Simulation summary

crystal	space group	system	functional	substitution energy [eV]
AgCu4Al3	Pmma	Cd-on-Ag substitution (Cd_Ag), 1 in every 4 substituted	PET-OMat-S (machine-learned potential)	0.44